DFT results

Compound & Symmetry & measured & Theory & Result \\
\hline
Y$_{3}$Pt$_{4}$Al$_{7}$ intermetallic & Immm, #71 & - & DFT (PBE) & density 7.88 g/cm³; energy above competing phases 37 meV/atom; cohesive energy 5.19 eV/atom; states at Fermi level 0.48 per eV per atom \\
CaBe(CO$_{3}$)F$_{2}$ & Pma2, #28 & - & hybrid DFT (HSE06) & calculated least direct gap 7.77 eV \\
Na$_{3}$AgBi$_{2}$O$_{6}$ (sodium silver bismuth oxide) & C2, #5 & - & hybrid DFT (HSE06) & calculated band gap 2.30 eV \\
KAg$_{2}$Br$_{3}$ (potassium silver bromide) & Immm, #71 & - & r²SCAN+rVV10 & formation energy -0.91 eV/atom \\
Lu2CoAl3 & P63/mmc & - & DFT (r2SCAN) & volume 17.7 Å³/atom \\
BaNiO2 & Cmcm & - & r²SCAN+rVV10 & density 6.14 g/cm³; energy above competing phases -68 meV/atom; cohesive energy 5.32 eV/atom \\
As2Se2S & P21/m & As2Se2S (amorphous): optical gap 1.62 eV (298 K, glass; edge at 15% transmission, 0.178 cm thick (absorption about 8 cm-1), optical transmission) & r²SCAN+rVV10 & calculated band gap 0.61 eV \\
orthorhombic Bi$_{2}$Se$_{3}$ & - & Bi2Se3 (R-3m): density 7.27 g/cm³ (solid at its melting point), cohesive energy 2.62 eV per atom (heats of formation) & r²SCAN+rVV10 & density 7.65 g/cm³; energy above competing phases 11 meV/atom; cohesive energy 3.07 eV/atom \\
KFeF$_{4}$ (potassium iron fluoride) & Cmcm, #63 & - & r²SCAN with spin-orbit coupling in second variation & orbital moment of the most magnetic atom in r2SCAN 0.009 μB \\
LiLaAsH & P-6m2, #187 & - & DFT (PBE) & calculated least direct gap 1.28 eV \\
Sr(N$_{3}$)$_{2}$ & I4/mmm, #139 & - & DFT (r2SCAN) & calculated band gap 3.32 eV \\
InGaS3 & Cmc21 & - & DFT (PBE) & density 4.09 g/cm³; cohesive energy 3.27 eV/atom \\
BiRhS (bismuth rhodium sulfide) & P2$_{1}$3, #198 & - & r²SCAN+D4 & net magnetic moment 0.00 μB/atom \\
Pb2OF2 & P42/nmc & - & hybrid DFT (HSE06) & calculated least direct gap 4.09 eV \\
LiMgBi intermetallic & P6$_{3}$mc, #186 & - & r²SCAN+rVV10 & net magnetic moment 0.00 μB/atom \\
AuBeAl & F-43m & - & DFT (r2SCAN) & formation energy -0.17 eV/atom \\